Y4Ir2Pd (space group R-3m), (10-11) surface, 12.3 Å film; DFT (PBEsol); E_vac − E_F 2.90 eV